Calculated properties

With r2SCAN, we obtain for rhombohedral Pb2KSbTe4 (space group R3m, no. 160) an ion-clamped dielectric constant of 15.34.

Calculations on LiAsF6 (space group Fm-3m) with r2SCAN yield an ion-clamped dielectric constant of 1.86, a lowest zone-center optical phonon frequency of -43 1/cm and a maximum zone-center phonon frequency with LO-TO splitting of 747 1/cm.

Calculations on tetragonal InAgGeSe4 (space group I-4, no. 82) with r2SCAN yield an ion-clamped dielectric constant of 7.64, a lowest zone-center optical phonon frequency of 46 1/cm and a maximum zone-center phonon frequency with LO-TO splitting of 285 1/cm.

With r2SCAN, we obtain for tetragonal Li7Na2As3 (space group P4/mmm, no. 123) an ion-clamped dielectric constant of 7.01, a lowest zone-center optical phonon frequency of -18 1/cm and a maximum zone-center phonon frequency with LO-TO splitting of 433 1/cm.